amorphous InGaZnO4, O atom (neighbours Ga at 2.03 Å (which has 5 O), In at 2.04 Å (4 O), In at 2.22 Å (6 O); 2.34 Å from the defect) at an O vacancy (charge +2; the missing O was bonded to 2 In and 1 Ga; nearest metals In at 2.3 Å, In at 2.5 Å, Ga at 3.0 Å, In at 3.2 Å and Ga at 3.4 Å), 1 eV broadening, energy scale calibrated to ZnO's measured peak / r2SCAN with a full core hole (remark: not checked against measurements; a learned potential made the glass) / O K-edge XANES peak height (absolute cross section, peak 1 of 4) 0.79 Mb / O K-edge XAS intensity at the top of peak 2 of 4 (as a cross section) 0.98 Mb / O K-edge XANES intensity at the top of peak 3 of 4 (as a cross section) 0.61 Mb / σ_peak (O K-edge, peak 4 of 4) 0.61 Mb